Computed values

Q: What does DFT-HSE06 give for the Fᵢ–Ti_Si center in 4H-silicon carbide (4H polytype, charge 0, spin 1/2, on the quasi-cubic site of Si, about Cs symmetry, nucleus: Si with 4 C at 1.83 to 1.91 Å, 3.23 Å from the atom with the most spin, mean of 2 alike) (remark: this charge is never the stable one; the isotropic part lacks core polarization)?
A: The principal ²⁹Si hyperfine value (smallest in size) is -16.1 MHz, the principal ²⁹Si hyperfine value (middle in size) is -16.6 MHz and the principal ²⁹Si hyperfine value (largest in size) is -19.5 MHz.

Q: What does DFT-HSE06 give for Au on Si's site next to interstitial vanadium (V, which isn't a vacancy) in diamond cubic Si (space group Fd-3m) (charge -1, spin 3/2, about C3v symmetry, nucleus: Si with 4 Si at 2.32 to 2.43 Å and 1 V at 2.49 Å, 2.49 Å from the atom with the most spin, mean of 3 alike) (remark: sensitive to the k-mesh; the isotropic part lacks core polarization)?
A: The principal ²⁹Si hyperfine value (smallest in size) is 16.4 MHz, the principal ²⁹Si hyperfine value (middle in size) is 17.8 MHz and the principal ²⁹Si hyperfine value (largest in size) is 19.3 MHz.